When a Ga atom (bonded to 4 O and 1 H; to 5 O without the defect; 2.02 Å from the defect) at an O vacancy holding two H (charge +2; as one H on metal and a hydroxyl; the missing O was bonded to 3 Ga; nearest metals Ga at 1.8 Å, Ga at 2.1 Å, Ga at 2.1 Å, Ga at 3.1 Å and Ga at 3.6 Å) in amorphous In-Ga-O with In:Ga = 1:5 is calculated with HSE06 on r2SCAN geometries (remark: such values missed their lab check; a learned potential made the glass), the ⁷¹Ga C_Q is -30.2 MHz.
When a Ga atom (with a share of the trapped electrons; neighbours O at 1.86, 1.87 and 1.91 Å; nearest metal Ga at 2.40 Å; 2.39 Å from the defect) at interstitial H (charge -1; as a hydroxyl; nearest metals Ga at 2.3 Å, Ga at 2.4 Å, Ga at 2.4 Å, Zn at 2.7 Å and Ga at 3.1 Å) in amorphous Ga-Zn oxide (Ga:Zn = 5:1) is calculated with r²SCAN (remark: such values missed their lab check; a learned potential made the glass; metals trap two of the electrons; includes a lasting rearrangement of the glass), the ⁷¹Ga C_Q is -23.7 MHz and the quadrupolar asymmetry is 0.45.
We ran HSE06 on r2SCAN geometries on a Ga atom (neighbours O at 1.84, 1.85 and 1.88 Å; H at 1.54 Å; nearest metal Zn at 3.11 Å; 1.54 Å from the defect) at interstitial H (charge -1; as H on metal; nearest metals Ga at 1.5 Å, Ga at 2.6 Å, Ga at 2.8 Å, Ga at 3.1 Å and Zn at 3.1 Å) in amorphous Ga-Zn-O with Ga:Zn = 2:1 (remark: such values missed their lab check; a learned potential made the glass; usually not the lowest form at this charge; includes a lasting rearrangement of the glass) and found that its ⁷¹Ga C_Q is -22.8 MHz and its quadrupolar asymmetry is 0.20.
We ran r²SCAN on a Ga atom (neighbours O at 1.83, 1.88 and 1.96 Å; H at 1.54 Å; nearest metal Ga at 2.81 Å; 1.54 Å from the defect) at interstitial H (charge -1; as H on metal; nearest metals Ga at 1.5 Å, Ga at 2.6 Å, Ga at 2.6 Å, In at 2.9 Å and Zn at 3.2 Å) in a-In–Ga–Zn–O with cation ratio In:Ga:Zn = 1:4:1 (remark: such values missed their lab check; a learned potential made the glass; usually not the lowest form at this charge; includes a lasting rearrangement of the glass; the sign means little, as η is near 1) and found that its ⁷¹Ga C_Q is 31.1 MHz and its quadrupolar asymmetry is 0.93.
When a Ga atom (bonded to 5 O; 2.81 Å from the defect) at an O vacancy holding two H (charge 0; as two H on metals; the missing O was bonded to 1 In and 2 Ga; nearest metals Ga at 2.0 Å, Ga at 2.2 Å, In at 2.3 Å, Ga at 2.8 Å and Ga at 3.5 Å) in amorphous In-Ga-O with In:Ga = 1:2 is calculated with r²SCAN (remark: such values missed their lab check; a learned potential made the glass), the ⁷¹Ga C_Q is 10.7 MHz and the quadrupolar asymmetry is 0.63.
We ran r²SCAN on a Ga atom (with a share of the trapped electrons; neighbours O at 1.91, 2.03, 2.05 and 2.19 Å; nearest metal Ga at 2.51 Å; 1.6 Å from the defect) at an O vacancy (charge 0; the missing O was bonded to 3 Ga; nearest metals Ga at 1.6 Å, Ga at 1.6 Å, Ga at 2.7 Å, Ga at 3.1 Å and Ga at 3.6 Å) in amorphous-phase Ga2O3 (remark: such values missed their lab check; a learned potential made the glass) and found that its ⁷¹Ga C_Q is -29.0 MHz and its quadrupolar asymmetry is 0.36.
When a Ga atom (bonded to 5 O at 1.81 to 2.15 Å) in amorphous Ga-Zn-O with Ga:Zn = 1:1 (pristine structure from quench run 8) is calculated with HSE06 on r2SCAN geometries (remark: such values missed their lab check; a learned potential made the glass), the ⁷¹Ga C_Q is 17.4 MHz.